Q: What does r2SCAN give for iodine replacing tellurium (ITe) in CdTe (in the q = +1 charge state) (remark: such values missed their lab check, which had only other elements)?
A: The initial-state E_B(defective) − E_B(pristine) for Cd 3d, averaged over 4 atoms 3.1 Å from the defect center is 0.47 eV and the initial-state E_B(defective) − E_B(pristine) for Te 3d, averaged over 11 atoms 4.7 Å from the defect center is 0.30 eV.